| formula | symmetry | system | theory | result |
|---|---|---|---|---|
| Mo4RuAl6B4 | Immm, No. 71 | - | r²SCAN | modulus of elasticity in shear 149 GPa; Young's modulus E 362 GPa |
| Mg2CdSb2 | P4_2/nmc, No. 137 | - | r²SCAN+rVV10 | bulk modulus B0 42 GPa |
| Ag4CdSn | Amm2, No. 38 | - | r²SCAN | average volume per atom 18.9 A^3/atom |
| SrIn2AsP | P63mc | - | r²SCAN+rVV10 | modulus of elasticity in shear 36 GPa; Young's modulus E 88 GPa |
| Fe2Se3S | Pm, No. 6 | - | HSE06 | theoretical Eg^dir 1.99 eV |
| ScSbSe3 | P6_3/m, No. 176 | carriers: electrons | HSE06 | smallest principal electron effective mass (HSE06) 0.31 m0; me* (HSE06, heaviest direction) 8.79 m0; assured DOS mass md* for electrons from HSE06 1.98 m0; electron Fermi-surface complexity factor calculated with the HSE06 hybrid functional 5.1; assured HSE06 conduction-band complexity factor 3; HSE06 minimum direct CB1–CB2 splitting near the CBM 0.01 eV |
| Ra2CuO3 | Immm | - | an independent-particle absorption spectrum (r²SCAN+U) | theoretical maximum solar cell efficiency for a film 100 nm thick 25.9 % |
| Pb2CdZn3W2O12 | I41/acd | - | r²SCAN+U | mass density 8.11 g/cm³; energy relative to the most stable decomposition products 35 meV/atom |
| D022 TaPd3 | I4/mmm | (114) surface | r²SCAN | E_vac − EF 4.55 eV |
| Li4ZnAlAs3 | Cm, No. 8 | - | r²SCAN | average volume per atom 17.6 A^3/atom |
| Ba3Bi4O12 | Im-3, No. 204 | - | PBEsol | net magnetization 0.00 μB per atom |
| CaCo5O10 | Cc | - | r²SCAN+U | average volume per atom 11.7 A^3/atom |
| WTeSe(0001) slab | R3m, No. 160 | - | r²SCAN+rVV10 | surface energy σ 0.21 J/m^2 |
| PtS2(0001) slab | P-3m1, No. 164 | - | r²SCAN+rVV10 | ionization energy 5.99 eV |
| Zn6Ge5SiAs12 | I-4, No. 82 | - | r²SCAN | modulus of elasticity in shear 45 GPa; Young's modulus E 111 GPa |
| ZnMnO2 | I-42d, No. 122 | - | harmonic phonons (r²SCAN+U, with PBEsol+U's Born charges) | softest zone-centre optic mode frequency (r²SCAN+U, negative when imaginary) 124 cm⁻¹; highest Γ-point phonon frequency without LO-TO splitting (r2SCAN+U) 530 cm⁻¹; lowest phonon frequency at cell-doubling wave vectors (r2SCAN+U, negative if imaginary) 80 cm⁻¹; r2SCAN+U most negative phonon frequency (0 if no imaginary modes) 0 cm⁻¹; maximum phonon frequency (r2SCAN+U) 546 cm⁻¹; centroid of the r2SCAN+U phonon DOS 308 cm⁻¹ |
| Sc4ZrAu5(100) slab | C2/m, No. 12 | - | r²SCAN | E_vac − EF 3.55 eV |
| SrRhGeH | P4/mmm, No. 123 | - | r²SCAN | net magnetization 0.00 μB per atom |
| hexagonal HgO | P3_121, No. 152 | - | HSE06 | theoretical Eg^dir 2.71 eV |
| NbV3Co4Si4 | P-43m | - | r²SCAN | theoretical band gap 0.68 eV |
| FeCoPt(101) slab | I4mm, No. 107 | - | r²SCAN | surface energy σ 2.19 J/m^2 |
| TlPbMn2SeBr5 | P2_1/m, No. 11 | - | r²SCAN+U+rVV10 | mass density 6.00 g/cm³; energy relative to the most stable decomposition products 10 meV/atom |
| ThAl4C4 | I4/m, No. 87 | temperature: 900, bands: hse06, carriers: electrons, doping: 19 | phonons at Γ and the response to a field (r²SCAN) | effective energy of the polar optical phonons 35 meV |
| HgSe7 | P3_121, No. 152 | - | r²SCAN+rVV10 | modulus of elasticity in shear 13 GPa; Young's modulus E 32 GPa |